Computed values

amorphous HfO2 surface carrying 6.7 × 10¹⁴ OH/cm², gain peak (mostly the O-H stretch of weakly hydrogen-bonded OH bonded to two Hf) in the infrared difference spectrum (after less before, reacting groups only, field normal to the surface, 20 cm-1 line width) of the step O-H* + SiMe3(NMe2) → O-SiMe3* + HNMe2, A_cell = 1.2 nm² by r2SCAN+rVV10 (remark: such values missed their lab check in r2SCAN+rVV10; one small patch, and a learned potential made the glass; the product may have lower forms) → harmonic frequency ω 3802 cm⁻¹
α-quartz SiO2(0001) with 9.7 geminal silanols per nm², etch step (*O)2SiF(OH) + HF(g) + NH3(g) → (*O)SiF2(OH) + *OH + NH3(g) (HF breaking the Si-O back bond, with NH3 as the proton's relay), 1.44 nm² cell by ωB97M-V//r2SCAN+rVV10 with a CCSD(T) cluster correction (remark: not checked against measurements; a proton is already shared or passed in the adsorbed state) → coadsorption energy of the two molecules before reaction (negative = bound) -1.10 eV